r²SCAN + one-dimensional multiphonon theory with HSE06 coupling gives the C_i defect in monoclinic ZrO2 in P21/c, No. 14 (net magnetization 1 μB (q = -1), 0 μB (q = -2), metastable geometry for q = -2) (remark: one charge is never the lowest (negative U); such values missed their lab check badly, and real capture can be far faster) a direct multiphonon capture cross-section at 300 K (electron capture at charge -1) of 3.3e-17 cm².

r²SCAN+rVV10 predicts that polar orthorhombic (Pca21) Hf0.5Zr0.5O2 with Ba on 6.25% of the cation sites and W on 6.25% of the cation sites (stress-free, one quasi-random Hf14Zr14Ba2W2O64 cell, uniform polarization reversal through the tetragonal structure) (remark: not checked against measurements; the tetragonal structure is distorted) has a switching barrier of 12.2 meV per formula unit, an energy of the reversed state relative to the start, with the dopants left in place of -17.4 meV per formula unit and a spontaneous polarization (half the charge switched along c) of 42.8 μC/cm².

a mean-field microkinetic model on optB88-vdW//rev-vdW-DF2 (worse than guessing on published processes) predicts that Ta(CH3)3Cl2/(CH3)3CNH2 thermal ALD of TaN on N-terminated ε-TaN(10-11) (doses: 10 Pa for 2 s then 100 Pa for 10 s, with 5 s purges) (remark: this model missed its lab check; the model lacks some of a nitride's states, so a lack of growth may be false; growth from the precursor alone may be false; the model has no sink for the precursor's carbon, so any that stays limits growth; no growth of TaN, with solid C favoured; that may be false, as this functional puts deposition too far uphill) has a net N growth per cycle (100 °C) of 0.00 atoms/nm², a net Ta growth per cycle (100 °C) of 0.00 atoms/nm², a net N growth per cycle (200 °C) of 0.00 atoms/nm², a net Ta growth per cycle (200 °C) of 0.00 atoms/nm², a net N growth per cycle (300 °C) of 0.00 atoms/nm² and a net Ta growth per cycle (300 °C) of 0.00 atoms/nm².

r²SCAN+rVV10 gives an As atom (bonded to 3 H, and to W of the surface) of intact adsorbed AsH3 on clean W(110) surface (at a coverage of 0.88/nm²) (remark: at best metastable, as a reacted form is lower) a bond length As-H of 1.51 Å, a bond length As-W (to the surface) of 2.59 Å and a height above the adsorbate-free surface's top heavy atom of 2.7 Å.

RPBE on rescaled rev-vdW-DF2 geometries gives a layer of atomic F on the Pd(111) surface (F at a coverage of 5.0 × 10¹⁸ atoms m⁻²) (remark: the same calculation in rev-vdW-DF2 missed its lab check on pure metals) a mean adsorption energy per F atom (F taken from gaseous HF minus ½ H2, negative if exothermic) of 0.77 eV.

binary-encounter-Bethe (BEB) theory on G0W0 levels//ωB97X-D3(BJ) gives gaseous SiMe2(OMe)2 (name: dimethoxydimethylsilane) (remark: not checked against measurements) a total electron-impact ionization cross section at 100 eV of 18.5 Å², a total electron-impact ionization cross section at 200 eV of 14.8 Å², a total electron-impact ionization cross section at 500 eV of 8.77 Å² and a total electron-impact ionization cross section at 1000 eV of 5.33 Å².

r²SCAN+rVV10 gives the reaction Si-O + CH3OH → Si-OCH3 + H-O of one molecule with one Si-O bond in amorphous SiO2 with one OH group to six Si (modelled as Si36O75H6) (at one 1.63 Å bond picked for a low transition state, with the attacked Si bonded to 4 O, and the leaving O to 2 Si at an angle of 136° to the bond) (remark: the glass is a bond-switching model; other bonds change too) a zero-point correction to the energy of the molecule beside the bond before it reacts (relative to the free gas and the empty glass) of 0.09 eV.

r²SCAN+rVV10 gives one N2 molecule in amorphous Zr2Al2O7 (at one cell's bottleneck, in a ring of 3 Al, 2 Zr and 5 O atoms, centred 1.27 Å from the nearest atom of the undisturbed glass, closest contact N to O 2.07 Å, at the transition state) (remark: a learned potential made the glass; bonds of the glass change; for the intact gas, which may also react with the glass; the gas is partly an ion, which semilocal DFT favours; one of the path's saddles is unconfirmed, so the barrier may be too low; a lower path may be missing) a Bader charge of the molecule of -0.32 e, a bond length in the molecule of 1.131 Å, a largest displacement of an atom of the glass of 1.23 Å, a strain energy of the glass of 3.05 eV and a strain energy that stays once the gas is removed of 0.06 eV.

RPBE//r²SCAN+rVV10 predicts that the reaction 2 N(surface) + 3/2 O2(g) → 3 O(surface) + N2(g) on initially bare GaN(10-10), after replacing 2 N by 3 O at 4.1 places per nm² (in-plane supercell area: 0.99 nm2) (remark: not checked against measurements) has a mean reaction energy (from zero up to this coverage) of -8.04 eV.

RPBE on r²SCAN geometries predicts that Ta-site Re in amorphous Ru37Ta37N26 (sample mean, one value per site) (remark: not checked against measurements; a learned potential made the glass; only 1 site gave a value; sites were chosen for an easy hop of the host's atom) has a binding energy to a neighbouring Ta vacancy (positive if they attract) of -0.07 eV and an activation energy of the vacancy hop relative to Ta's own (barrier difference less binding) of -0.01 eV.

HSE06 predicts that interstitial O next to interstitial O in cubic Y2O3 in Ia-3 (charge -1, spin 1/2, about C1 symmetry, nucleus: O with 4 Y at 2.22 to 2.29 Å, 2.78 Å from the atom with the most spin) (remark: this charge is never the stable one) has a principal ¹⁷O hyperfine value (smallest in size) of -0.28 MHz, a principal ¹⁷O hyperfine value (middle in size) of -0.31 MHz, a principal ¹⁷O hyperfine value (largest in size) of -14.9 MHz and a core-polarization part of the isotropic ¹⁷O hyperfine coupling of 3.93 MHz.

HSE06 gives interstitial K in alpha-quartz SiO2 in P3221 (charge 0, spin 1/2, about C1 symmetry, nucleus: O with 2 Si at 1.60 to 1.75 Å and 1 K at 2.76 Å, 1.75 Å from the atom with the most spin) (remark: this charge is never the stable one) a net p spin on the atom (in its PAW sphere) of 0.084 electrons.

r²SCAN on HSE06 geometries predicts that the Li_Al-Hf_Al complex in wurtzite AlN in P63mc, No. 186 (charge +1, spin 1, about Cs symmetry, nucleus: N with 4 Al at 1.87 to 1.90 Å, 2.91 Å from the atom with the most spin, mean of 2 alike) has a quadrupole coupling eQVzz/h of ¹⁴N of 0.20 MHz and a net spin on the atom (in its Voronoi cell) of 0.053 electrons.

ωB97M-V/SMD//B3LYP-D4 predicts that the aqueous cleavage of the Ta-O bond of TaO(OH)2-OTaO(OH)2 (a cluster model of Ta2O5) by F⁻ (2 further explicit waters, etchant at 1 mol/L, a path on which the metal first binds the new group) (remark: this method missed its lab check; rough, as its top isn't a saddle; the metal has fewer neighbors than in many solids, so may react far more easily than its film; the metal may hold too few waters; ωB97M-V's barriers on metals are below measured ones; forms with a further bridge, which can be much lower, were left out) has a Gibbs energy barrier at 25 °C (largest rise from the reactants or any minimum reached first) of 43.3 kJ/mol and a log10 of the Eyring rate per bond in s⁻¹ (25 °C, 1 mol/L of etchant) of 5.2.

HSE06 gives interstitial Pt in monoclinic As2Se3 in P21/c (remark: a lower state may be missing; spin-orbit coupling matters here, and is left out; less sure for a partly filled d or f shell; this method missed its lab check) a transition level above valence band (+2/0) of 0.81 eV, a transition level below conduction band (+2/0) of 1.23 eV, a transition level above valence band (0/-2) of 1.73 eV and a transition level below conduction band (0/-2) of 0.31 eV.

transition-state theory on RPBE//r²SCAN+rVV10 predicts that the etch step (*Si)2(*SiH)Si• + HCl(g) → (*Si)2(*SiH)SiCl + H(g) (the dangling bond taking Cl from HCl) on Si(100)-(2×1), with one H on each dimer atom (1.18 nm² cell) (remark: r2SCAN+rVV10 missed its lab check on barriers; semilocal DFT tends to lower or remove radicals' barriers) has a log10 of the rate of crossing the barrier in s⁻¹ (from the gas at 1 Torr, per free site, 25 °C) of -8.3, a log10 of the rate of crossing the barrier in s⁻¹ (from the gas at 1 Torr, per free site, 250 °C) of -3.0 and a log10 of the rate of crossing the barrier in s⁻¹ (from the gas at 1 Torr, per free site, 600 °C) of 0.0.

r2SCAN gives an O atom (bonded to 2 In and 1 Zn; 3.21 Å from the defect) at an O vacancy with one H 2.2 Å away (charge -1; as H on metal; the missing O was bonded to 2 In and 1 Ga; the metals nearest to the vacant site are In at 1.4 Å, In at 1.9 Å, Ga at 2.9 Å, Zn at 3.0 Å and Ga at 3.1 Å) in underdense amorphous InGaZnO4 of density 5.53 g/cm³ (remark: not checked against measurements; a learned potential made the glass; it may ionize in a larger cell; metals trap two of the electrons, and in HSE06 such forms are almost never as stable as charge +1; without the cell's charged background, about 0.2 eV higher per unit of positive charge; with the core hole its sign may differ) an initial-state O 1s binding-energy shift (relative to its element's mean in the defect-free film) of -0.54 eV and an initial-state O 1s binding-energy shift (relative to the same atom without the defect) of -0.05 eV.

r2SCAN gives an In atom (bonded to 6 O; 2.75 Å from the defect) at interstitial H (charge +1; as a hydroxyl; nearest metals Zn at 2.4 Å, Zn at 2.5 Å, Zn at 2.5 Å, In at 2.8 Å and Zn at 2.9 Å) in In-Zn-O in the amorphous phase (In:Zn at. ratio 2:1) (remark: such values missed their lab check, which had only other elements; a learned potential made the glass; the sign means little, as η is near 1) a quadrupole coupling C_Q of ¹¹⁵In of -270 MHz and a field-gradient asymmetry η of 0.95.

r²SCAN+rVV10 gives wurtzite AlN co-doped with B (4.17% of cation sites) and Lu (4.17% of cation sites) (stress-free, single Al44B2Lu2N48 special quasirandom structure, collective polarization reversal through the hexagonal-BN-like intermediate) (remark: this method missed its lab check; real films switch at far lower fields) an intrinsic coercive field from the path's steepest slope (forward) of 32.2 MV/cm and an intrinsic coercive field from the path's steepest slope (backward) of 32.5 MV/cm.

r²SCAN + one-dimensional multiphonon theory with HSE06 coupling gives Sc on Hf's site in HfZrO4 in Pc (net spin 2 μB at charge +1 and 1 μB at charge 0) (remark: the same atoms are lower as another defect; one charge would lose its carrier to a band; the host also self-traps holes; from an extrapolated curve; such values missed their lab check badly, and real capture can be far faster) a direct multiphonon capture cross-section at 300 K (hole capture at charge 0) of 1.3e-18 cm².

rev-vdW-DF2 gives Si/Ti-terminated Ti5Si3(0001) with adsorbed HCO (remark: this method missed its lab check; the program warned about an electronic state) a formation energy (against CH4(g), H2O(g) and H2(g)) of -0.67 eV.

HSE06 on r²SCAN geometries gives an O atom (bonded to 2 In, 1 Ga and 1 Zn at 1.89 to 2.23 Å) in a-In–Ga–Zn–O with cation ratio In:Ga:Zn = 4:1:1 (defect-free, melt-quenched sample 7) (remark: such values missed their lab check; a learned potential made the glass) a quadrupole coupling C_Q of ¹⁷O of -1.89 MHz.

r²SCAN on HSE06 geometries gives the V_Si-B_Si complex in 3C-SiC in F-43m, No. 216 (3C polytype, charge -1, spin 1, about Cs symmetry, nucleus: Si with 4 C at 1.84 to 1.90 Å, 3.73 Å from the atom with the most spin, mean of 2 alike) (remark: the ground state is unsure; may be spin-contaminated) a net spin on the atom (in its Voronoi cell) of 0.007 electrons.

RPBE//rev-vdW-DF2 gives Ru(dmbd)(CO)3* → Ru(CO)3* + dmbd* on Ru(10-15) with 5.9 NH nm⁻² preadsorbed (1.69 nm² cell, dmbd: 2,3-dimethylbutadiene) (remark: the layer rearranges into a higher form than its reference, and a lower one may exist; the search may have missed a lower arrangement of the layer) an energy of the transition state relative to the gas-phase reactant of 0.22 eV.